First-principles data

| Compound | Symmetry | System | Functional | Electron affinity (EA) [eV] |
|---|---|---|---|---|
| Li4UO5 (110) surface | I4/m | 14.2 Å thick film | hybrid DFT (HSE06) | 2.38 |
| Be2CdSe3 | Fdd2 | (010) surface, 11.6 Å film | HLE17 | 3.96 |
| Hf2Zr2TiSe10 | Cm | two-dimensional crystal, 1-layer slab | DFT (r2SCAN) | 5.31 |
| YAlCO | P63mc | (11-20) surface, 6.9 Å film | DFT (r2SCAN) | 1.68 |
| ZrPd2O6 | P-31m | (11-20) surface, 10.2 Å film | DFT-LDA | 6.53 |
| Ca2SF2 (10-11) surface | P-3m1 | 9.0 Å thick film | DFT-LDA | 1.49 |
| BiTe2 | C2/m | two-dimensional crystal, 2-layer slab | HISS | 3.81 |
| SnPtO4 (010) surface | Cmmm | 9.9 Å thick film | HISS+SOC | 6.42 |
| CaSnTeO6 (11-20) surface | P312 | 5.3 Å thick film | DFT (r2SCAN) | 5.21 |
| CsNaHgTe2 (100) surface | I-4m2 | 4.8 Å thick film | MGGAC | 2.55 |
| InGeTe | R-3m | two-dimensional crystal, 1-layer slab | r2SCAN+D3(BJ) | 4.91 |
| Ba2NiF6 | - | (0001) film, about 9 Å thick (on the ordered crystal's own axes) | hybrid DFT (HSE06) | 0.47 |